Compound & Symmetry & System & Method & Remark & Static dielectric constant κ & experimental value \\
\hline
PbB2HfO6 & R-3 & - & PBEsol & - & 20.6 & - \\
GaVO4 & I41/amd & - & PBEsol & - & 11.9 & - \\
ordered Ga0.5Al0.5P & P3m1 & +2% biaxial strain parallel to (0001) & PBEsol & doubtful & 11.9 & - \\
ordered Sc0.5Ga0.5N & P3m1 & - & PBEsol & - & 12.9 & - \\
Y2ScAlO6 & R-3 & - & PBEsol & - & 25.5 & - \\
ScGaMgO4 & R3m & - & PBEsol & - & 15.2 & - \\
CsMgIrCl6 & P312 & - & PBEsol & - & 5.4 & - \\
ordered Mg0.5Cd0.25Zn0.25O & P3m1 & - & r2SCAN & doubtful & 7.7 & - \\
IrAuS4 & P2/m & - & PBEsol & doubtful & 18.5 & - \\
NaCaP & F-43m & - & LDA & - & 10.0 & - \\
ordered Ge0.5Si0.5O2 & I4_1md & +3% (001) biaxial strain, out-of-plane dimension fixed & r2SCAN & - & 22.9 & - \\
La3CuZrS7 & P6_3 & - & r2SCAN & - & 15.3 & - \\
ScPO4 & Cmcm & - & PBEsol & - & 12.0 & - \\
RaAgSCl & P4/nmm & - & PBEsol & - & 19.2 & - \\
A-type La2O3 & - & - & PBEsol & - & 26.2 & static permittivity 30 (approximate value) \\
NaCa2GaO4 & I-42m & - & PBEsol & - & 8.5 & - \\
GeZrO3 & R3m & - & PBEsol & - & 16.6 & - \\
CaLa2O4 & Fd-3m & - & PBEsol & - & 17.8 & - \\
CsBiS2 & R3m & - & PBEsol & - & 36.5 & - \\
ordered Ga0.25Al0.75As & R3m & -2% biaxial strain parallel to (0001) & PBEsol & - & 12.2 & - \\
CsLiZnTe2 & I-4m2 & - & PBEsol & - & 11.0 & - \\
Sr2Ta2O7 & C2/m & - & PBEsol & - & 9.4 & - \\
K2I3BrF2 & I4mm & - & PBEsol & doubtful & 14.4 & - \\
beta-Li3PO4 & Pmn2_1 & uniaxial strain ε = -3% along [100] & PBEsol & - & 5.4 & - \\